First-principles data

Task: estimate the DFT (PBEsol) result for the band of the Si-O stretch of O bonded to Hf and Si (mixed with the Hf-O stretch of O bonded to Hf and Si; one mode per cell) at the reacting site before the step O-HfCl3* + N2H4 → O-HfCl2(NHNH2)* + HCl (earlier: HfCl4 binds at O-H and loses Cl as HCl) on hydroxylated (101) face of α-cristobalite SiO₂ with 4.9 OH nm⁻² present as single silanols (1.6 nm² per periodic cell).
Answer: mean bond length ⟨r⟩ of the stretching bonds 1.629 Å

Q: What does DFT (PBEsol) give for the band of the Ge-H stretch of GeH3 bonded to Ge (one mode per cell) at the reacting site before the step GeH3* → GeH* + H2(g) (at two bonded surface atoms (Ge-GeH3 and Ge-H)) on otherwise H-passivated (110) surface of Si (1.3 nm² per periodic cell)?
A: The mean bond length ⟨r⟩ of the stretching bonds is 1.533 Å.

Task: estimate the rev-vdW-DF2 result for the band of the Si-N stretch of NH2 bonded to Si (mixed with the motion of the slab's own bonds; 2 modes per cell) at the reacting site before the step N-H* + Hf(MeCp)2Me(OMe) → N-Hf(MeCp)2(OMe)* + CH4 on β-Si₃N₄(0001) covered with NH₂ (6.0 nm⁻²) and NH (6.0 nm⁻²) (1.5 nm² per periodic cell).
Answer: mean bond length ⟨r⟩ of the stretching bonds 1.741 Å